Calculated properties

compound, case, theory, remark, energy change of reaction from isolated reactants to adsorbed products [eV], reaction energy from the separated reactants to the separated products [eV], E_des of the gaseous product [eV]
amorphous HfO2 surface with an OH density of 6.7 nm⁻², "reaction O-H* + Ru(acac)3 → O-Ru(acac)2* + Hacac (Ru(acac)3 = tris(acetylacetonato)ruthenium), 2.39 nm² surface unit cell", r2SCAN+rVV10, not checked against measurements; one patch of a glass that a learned potential made, -0.94, -0.49, 0.45